the reaction Ru(chd)* → Ru(cyclo[CH2CHCHCHCHCH])* + H* on Ru(10-15) (chd: 1,3-cyclohexadiene) was studied in rev-vdW-DF2 (remark: this method missed its lab check), where its barrier height from the adsorbed reactant to the transition state equals 0.28 eV.
Within HSE06, an O vacancy near the interface of Al2O3 on Ge(001) (1.4 Å into the amorphous Al2O3 from interface 1, the upper (001) face of Ge against Al2O3, at a site bonded to 1 Al + 1 Ge, Fermi level at the VBM of Ge, against O2 molecules) (remark: one site in one model; includes a wider rearrangement of the stack; the carrier is trapped on other atoms nearby; not checked against measurements) is found to have an E_f (q = +1) of 2.66 eV.
An O atom (bonded to 2 Ga and 1 Zn at 1.85 to 2.08 Å) in low-density amorphous InGaZnO4 (4.75 g/cm³) (defect-free, melt-quenched sample 6) was studied in LAK on r2SCAN geometries (remark: such values missed their lab check; a learned potential made the glass), where its NQCC C_Q for ¹⁷O equals 4.53 MHz.
Within harmonic transition-state theory on r2SCAN+rVV10//rev-vdW-DF2, the reaction Mo(OH)Cl4* + H* → MoCl4* + H2O* on Mo(321) (remark: the same calculation in rev-vdW-DF2 missed its lab check on barriers; only an estimate, as no saddle converged) is found to have a log10 of the forward reaction rate per site in s⁻¹ at unit coverages and 200 °C of 3.6, a log10 of the forward reaction rate per site in s⁻¹ at unit coverages and 300 °C of 5.7 and a log10 of the forward reaction rate per site in s⁻¹ at unit coverages and 400 °C of 7.2.
The reaction [C2H3O2]* + HfCp2Cl2 → Cl* + [C2H3O2]Hf(C5H5)2Cl (HfCp2Cl2 = dichlorobis(cyclopentadienyl)hafnium) at a full inhibitor layer of acetic acid (bound by AcOH + NH2* → C2H3O2* + NH3; 4.3 per nm²), less one molecule per cell, on a-Si3N4 with an areal density of 4.3 per nm² for NH2 and 4.3 per nm² for NH (A = 1.16 nm², P = 10 Pa) was studied in transition-state theory on HSE06-D3(BJ)//r2SCAN+rVV10 (remark: not checked against measurements; its edge-sharing tetrahedra may be unusually reactive; one patch of a glass that a learned potential made; the slab has a lower form; with estimated vibrations), where its log10(r_net / s⁻¹) per site at 150 °C, competing reactions neglected equals -21.2, its log10(r_net / s⁻¹) per site at 250 °C, competing reactions neglected equals -17.6 and its log10(r_net / s⁻¹) per site at 350 °C, competing reactions neglected equals -15.2.
Ru at an interstitial site in monoclinic HfO2 (charge +2, spin 1, about Ci symmetry, nucleus: O with 1 Ru at 2.00 Å and 3 Hf at 2.12 to 2.22 Å, 2.0 Å from the atom with the most spin, mean of 2 alike) was studied in r2SCAN on HSE06 geometries (remark: the ground state is unsure; in a test radical the isotropic part was over 25% off the all-electron value), where its isotropic ¹⁷O HFCC equals -4.73 MHz and its axial component of the ¹⁷O hyperfine tensor, (A∥ − A_iso)/2 equals -3.05 MHz.
Se-site CN substitutional in a freestanding trigonal-prismatic (2H) WSe2 monolayer was studied in rev-vdW-DF2 (remark: a lower bound, as the guest's own compounds aren't counted; not checked against measurements), where its formation energy of the neutral defect under W-rich conditions, with C from graphite and N from N2 gas equals 2.34 eV and its formation energy of the neutral defect under Se-rich conditions, with C from graphite and N from N2 gas equals 3.08 eV.
A Si dangling bond (backed by three Si, a centre of the Pb family) with added OH near the interface of Si4O5N2 on Si(001) (in the silicon, 0.9 Å away from interface 1) was studied in HSE06 (remark: one site in one model), where its net spin moment, q = 0 equals 0.00 μ_B.
Within PBEsol ΔSCF on r2SCAN+rVV10 geometries, an S atom (bonded to 3 O and C) of intact adsorbed MeSO3H on dehydrated amorphous SiO2 with strained, exposed Si sites and 1.4 free OH/nm² (at a coverage of 0.69/nm²) (remark: not checked against measurements; one small patch, and a learned potential made the glass; the surface is metastable, as it has a lower form; at best metastable, as a reacted form is lower) is found to have a S 2p3/2 BE shift relative to S coordinated to 3 O and one C in methanesulfonic acid (MSA) vapor of 0.80 eV.
The reaction GeH4(g) → GeH3* + H* (dissociative adsorption) at two neighbouring atoms of a step's edge (bare Si and bare Si) on otherwise H-covered Si(001)-2×1 with unrebonded SB steps (4.73 nm² cell) was studied in transition-state theory on rev-vdW-DF2//r2SCAN+rVV10 (remark: r2SCAN+rVV10 missed its lab check on barriers; a spin crossing wasn't calculated), where its log rate (base 10, s⁻¹ per free site) with the gas at 1 Torr as the initial state, at 400 °C equals 4.4, its log rate (base 10, s⁻¹ per free site) with the gas at 1 Torr as the initial state, at 600 °C equals 4.0, its log rate (base 10, s⁻¹ per free site) with the gas at 1 Torr as the initial state, at 800 °C equals 3.9 and its log rate (base 10, s⁻¹ per free site) with the gas at 1 Torr as the initial state, at 1000 °C equals 3.8.
Within rev-vdW-DF2, C2H2* → 2 CH* on B-precovered Rh(111) (23.8 B/nm²) (lateral cell area: 1.01 nm²) (remark: this method missed its lab check on clean surfaces' barriers; the layer has a lower arrangement that the search missed; the surface itself rearranges; counts from the reactant's rearranged layer; the top may be too high, as its layer is in a higher form than the reactant's; the clean surface's value is doubtful) is found to have a ΔETS relative to the clean surface (gas-phase reference for both) of -0.25 eV.
Within r2SCAN on r2SCAN+rVV10 geometries, a C atom (bonded to 3 H and N; C-N 1.47 Å; one of 6 alike) of intact adsorbed Ti(NMe2)4 on bare (110) face of RuAl (at a coverage of 1.00/nm²) is found to have a net Bader charge of the carbon atom in the ground state of 0.27 e, a Bader atomic charge q(C) in the core-hole final state, hole charge counted of -0.81 e, a Bader electrons gained by the adsorbate upon core-hole creation (overestimates the charge transfer) of 0.57 and an initial-state ΔBE(C 1s) range across like atoms (max − min) of 0.35 eV.
Within DLPNO-CCSD(T)/CBS//B3LYP-D4 plus ωB97M-V/SMD solvation, the Si–F bond-breaking reaction in the aqueous acid hydrolysis of Si(OH)3-F by H3O⁺ (plus 3 explicit H2O, etchant conc. 1 M, proceeding associatively) (remark: this method missed its lab check; probably too high, as the hydronium must stay beside the bond) is found to have a maximum Gibbs energy rise from the reactants or any minimum to a later transition state at 25 °C of 109.3 kJ mol⁻¹ and a decadic logarithm of the Eyring–Polanyi rate per bond in s⁻¹ at 25 °C with etchant at 1 mol dm⁻³ of -6.4.
thermal atomic layer deposition of Ir on Ir(111) from IrCl3 and HCHO, with IrCl3 dosed first (doses: 10 Pa for 2 s then 100 Pa for 10 s, with 5 s purges) was studied in a mean-field microkinetic model on rev-vdW-DF2 (worse than guessing on published processes) (remark: this model missed its lab check; unlimited, CVD-like growth from an endless supply of gas; growth may be false, as a reactant would probably just condense), where its net Ir loading per cycle at T = 300 °C equals 26 atoms/nm² and its net Ir loading per cycle at T = 400 °C equals 1700 atoms/nm².
Within r2SCAN, Pd2Si (P-62m) (remark: not checked against measurements) is found to have a percentage Si s character of the projected density of states at the Fermi level of 7 %, a PDOS_Si-p(EF)/ΣPDOS(EF) of 39 %, a percentage Pd s character of the projected density of states at the Fermi level of 4 %, a PDOS_Pd-p(EF)/ΣPDOS(EF) of 7 % and a Pd d-state weight in the summed PDOS at EF of 43 %.
an M-phase (P21/c) HfO2 (-111) film with 6 layers of metal ions and vacuum on both sides (clean film with 2 Sm on the Hf sublattice and 1 O vacancy per cell (A = 44 Å²), Sm in the cation layer nearest the vacuum) was studied in one-shot HSE06 on r2SCAN+rVV10 orbitals and geometries (remark: the same calculation in r2SCAN+rVV10 missed its lab check), where its segregation energy from the film's middle (negative if favorable) equals -1.338 eV per Sm.